Within optB88-vdW//rev-vdW-DF2, the reaction H2O* + I* → HI* + OH* on Al/Co-terminated CoAl(110) (remark: the same calculation in rev-vdW-DF2 missed its lab check) is found to have an E_act vs. separately adsorbed reactants of 1.33 eV.
Within r2SCAN with HSE06 band edges, the Pdᵢ defect in zinc-blende AlAs (remark: a lower state may be missing; less sure for a partly filled d or f shell) is found to have a donor level (0/+1) above E_v of 0.35 eV and a donor level (0/+1) below E_c of 1.74 eV.